Simulation summary

When Hf5Al3N (10-10) (P6_3/mcm) with a Na (110) (Im-3m) overlayer is calculated with r2SCAN+rVV10, the work of separation W_sep is 1.32 J/m2, the d_min (film–substrate) is 3.09 Å and the work function difference (film minus the substrate) is -1.70 eV.